First-principles data

r2SCAN+rVV10 run on Im-3m Li(100) on Pm-3n V3Ge(100) finished: work of separation = 1.95 J m⁻², closest atomic contact across the interface = 2.55 Å, contact potential Vc = -1.10 eV
r2SCAN+rVV10 run on Cmcm YSi(001)/Ia-3 Mg₃P₂(110) finished: closest atomic contact across the interface = 2.32 Å, interfacial dipole = -0.267 eV